RPBE run on C diffusion along the (21-31) twin boundary in hcp Ru (remark: the same calculation in r2SCAN missed its lab check) finished: energy of the substitutional C above the most stable state of C there = 1.25 eV, energy of the interstitial C above the most stable state of C there = 0.00 eV
DFT-PBEsol run on carbon diffusion along the Σ11 (113)[1-10] symmetric tilt grain boundary in face-centered cubic iridium (remark: the same calculation in r2SCAN missed its lab check) finished: energy of the substitutional C above the most stable state of C there = 0.80 eV, energy of the interstitial C above the most stable state of C there = 0.00 eV